1. Ta4VSi in Amm2: DFT-r2SCAN cell volume per atom 16 Å3/atom
2. Ba2SrCaS4 in P2/m: DFT-PBEsol K_0 51 GPa